{"formula": "tetragonal Cu3FePt12", "sg": "#123", "xc": "r²SCAN", "logarithmic volume derivative of the magnetic moment": 0.74, "bulk modulus of elasticity [GPa]": 246}
{"formula": "orthorhombic IrTi2V", "sg": "#40", "xc": "r²SCAN", "logarithmic volume derivative of the magnetic moment": 6.02, "bulk modulus of elasticity [GPa]": 188}
{"formula": "rhombohedral Al2Co15Pr2", "sg": "#166", "xc": "r²SCAN", "remark": "4f moments left out", "logarithmic volume derivative of the magnetic moment": 0.74, "bulk modulus of elasticity [GPa]": 145}
{"formula": "orthorhombic IrMgO4", "sg": "#30", "xc": "r²SCAN", "logarithmic volume derivative of the magnetic moment": 0.90, "bulk modulus of elasticity [GPa]": 160}
{"formula": "tetragonal La4Mg5Sc", "sg": "#123", "xc": "r²SCAN", "logarithmic volume derivative of the magnetic moment": 2.37, "bulk modulus of elasticity [GPa]": 36.3}
{"formula": "MgZr2Co3", "sg": "P4/mmm", "xc": "r²SCAN", "logarithmic volume derivative of the magnetic moment": 1.12, "bulk modulus of elasticity [GPa]": 104}
{"formula": "monoclinic La2Pd2Y3", "sg": "#12", "xc": "r²SCAN", "logarithmic volume derivative of the magnetic moment": 2.33, "bulk modulus of elasticity [GPa]": 47.7}
{"formula": "tetragonal InIrO4", "sg": "#109", "xc": "r²SCAN", "logarithmic volume derivative of the magnetic moment": 1.84, "bulk modulus of elasticity [GPa]": 205}
{"formula": "Ca2NiCoN2", "sg": "P42/mnm", "xc": "r²SCAN", "logarithmic volume derivative of the magnetic moment": 1.16, "bulk modulus of elasticity [GPa]": 107}
{"formula": "tetragonal Co2P2Y", "sg": "#139", "xc": "r²SCAN", "logarithmic volume derivative of the magnetic moment": 1.17, "bulk modulus of elasticity [GPa]": 155}
{"formula": "tetragonal CoCu3Ge4La2", "sg": "#115", "xc": "r²SCAN", "logarithmic volume derivative of the magnetic moment": 0.81, "bulk modulus of elasticity [GPa]": 100}
{"formula": "tetragonal Cr2HfPt9", "sg": "#123", "xc": "r²SCAN", "logarithmic volume derivative of the magnetic moment": 0.80, "bulk modulus of elasticity [GPa]": 239}
{"formula": "La2ScGe2", "sg": "P4/mbm", "xc": "r²SCAN", "logarithmic volume derivative of the magnetic moment": 2.42, "bulk modulus of elasticity [GPa]": 68.6}
{"formula": "tetragonal CoGeNi2", "sg": "#139", "xc": "r²SCAN", "logarithmic volume derivative of the magnetic moment": 1.14, "bulk modulus of elasticity [GPa]": 190}
{"formula": "Pr2Co2I", "sg": "P63/mmc", "xc": "r2SCAN+rVV10", "remark": "4f moments left out", "logarithmic volume derivative of the magnetic moment": 0.63, "bulk modulus of elasticity [GPa]": 58.5}
{"formula": "orthorhombic CoGe2Nd", "sg": "#63", "xc": "r²SCAN", "remark": "4f moments left out", "logarithmic volume derivative of the magnetic moment": 21.3, "bulk modulus of elasticity [GPa]": 92.5}